Task: estimate the DFT (PBEsol) result for Ni2PbGa2 (space group P63/mmc) (at the lattice parameters of Pt2PbGa2).
Answer: K0 39 GPa

Q: What does GAM give for UNiGa (space group P-62m)?
A: The net spin moment is 0.83 Bohr magnetons per atom.
Experiment gives it a saturation moment per atom of 0.433 μB (single crystal, along c).

Q: What does vdW-DF3-opt1 give for Ca5Ir3S12 (space group P-62m) (+1.6% uniaxial strain along [1-100])?
A: The electronic DOS in a window of about ±0.4 eV centered on the Fermi energy is 0.677 states/eV per atom.

Q: What does r2SCAN meta-GGA give for Sc2Hf5ZrN8 (space group I4/mmm) (external pressure of 4 GPa)?
A: The electronic DOS in a window of about ±0.4 eV centered on the Fermi energy is 0.273 states/eV per atom.

Task: estimate the BEEF-vdW result for RaMnTeO6 (space group P312) (external pressure of 6 GPa).
Answer: atomic volume 14.8 Å³/atom

Q: What does DFT (PBEsol) give for Ti2Si2O7 (space group C2/m)?
A: The heat of formation is -2.77 eV per atom.

Task: estimate the DFT (PBEsol) result for MnCu2B4 (space group Immm).
Answer: arithmetic mean of the Voigt and Reuss shear moduli 81.69 GPa, Young's modulus (Voigt–Reuss–Hill average) 216.8 GPa, Poisson's ratio from the Hill-averaged bulk and shear moduli 0.327, aggregate compressional wave velocity VP 6.973 km/s, aggregate shear-wave velocity VS 3.537 km/s and ΘD (elastic) 585.7 K

Q: What does HSE06 hybrid DFT give for SnGeSe4 (space group C2/m)?
A: The calculated VBM–CBM gap is 0.49 eV.